rhombohedral KYF$_{4}$ (space group R$\bar{3}$m, rhombohedral) was studied in GGA-PBEsol, where its lowest optical phonon at the zone centre (negative if imaginary) equals 90.07 cm⁻¹.